First-principles data

| Compound | Space group | System | Method | Remark | Result | measured |
|---|---|---|---|---|---|---|
| Cr8Ru | I4/mmm | biaxially strained by -1.5% in the (001) plane | r2SCAN | - | V/N 11 Å³ per atom | - |
| rutile tungsten dioxide | - | at 3 gigapascals | optB88-vdW | - | calculated band gap 0.0 eV | - |
| Fe3CoAl4 | P4/mmm | at 4 gigapascals | PBEsol | - | magnetic moment per atom 0.2 Bohr magnetons per atom | - |
| Ni5Al | P4/mmm | - | PBEsol | - | magnetic moment per atom 0.3 Bohr magnetons per atom | - |
| Sc4C3 | I-43d | -2.4% biaxial strain in the (110) plane | r2SCAN | - | V/N 13 Å³ per atom | - |
| EuPtAs2 | Cmcm | - | PBEsol | - | density ρ 9.954 g/cm3; average nearest-neighbour interatomic distance 2.627 Å; lattice parameter a 4.340 Å; lattice constant b 16.38 Å; unit-cell edge length c 4.664 Å; average Eu-site bond length (15 nearest neighbors) 3.336 Å | - |
| PbHgSe2 | R-3m | - | RPA@r2SCAN | - | energy relative to the P3m1 phase 39.97 meV/atom | - |
| Hf2Ti4NiSb | Pm | - | PBEsol | - | formation energy from the elements -0.3 eV/atom | - |
| Co2PtCu | P4mm | - | RPA@PBEsol | doubtful: it includes the strain energy of another functional's geometry | formation energy from the elements 0.0 eV/atom | - |
| ordered HgS0.75Se0.25 | P-4m2 | - | PBEsol | doubtful | formation energy from the elements -0.2 eV/atom | - |
| NiPd2Fe | P4/mmm | - | MACE-MPA-0 (machine-learned potential) | without LO-TO splitting | highest Γ-point phonon frequency 216 1/cm | - |
| Rh2NiCuAl6 | Amm2 | - | PET-OMat-S (machine-learned potential) | without LO-TO splitting | highest Γ-point phonon frequency 381 1/cm | - |
| CdSb2 | P-3m1 | - | HSEsol | - | calculated band gap 0.0 eV | - |
| Ag2AuSn4 | C2/m | - | PBEsol | without LO-TO splitting | highest Γ-point phonon frequency 156 1/cm | - |
| Pd5RhCo10 | C222 | - | optPBE-vdW | doubtful | magnetic moment per atom 1.2 Bohr magnetons per atom | - |
| C2N2O | Pbca | - | r2SCAN0 | - | calculated direct band gap 7.770 eV | - |
| La5CoPb3 | P6_3/mcm | - | PBE | - | magnetic moment per atom 0.0 Bohr magnetons per atom | - |
| ordered GaSe0.75S0.25 | P6_3mc | at 4.5 gigapascals | AK13 | - | effective mass of electrons 0.49 m0 | - |
| CoCuIn | I4mm | at 4 GPa | HISS | - | V/N 13 Å³ per atom | - |
| Ag4Ru5 | I4/mmm | - | PET-OMat-S (machine-learned potential) | - | formation energy from the elements 0.2 eV/atom | - |
| GeGaSbSe | P3m1 | - | SCAN | - | directionally averaged hole effective mass (harmonic mean) 0.243 m0 | - |
| YMnFeSi2 | C2 | - | optPBE-vdW | doubtful: it includes the strain energy of another functional's geometry | relative energy vs. I-4m2 ordering 13.48 meV/atom | - |
| B-tantalum pentoxide | - | biaxially strained by -1% in the (100) plane | r2SCAN | - | calculated band gap 3.6 eV | unstrained Ta2O5 (phase not stated): band gap = 4.2 eV (300 K) |
| Pb4Zn4Se7Te | P3m1 | - | r2SCAN0 | - | calculated band gap 1.1 eV | - |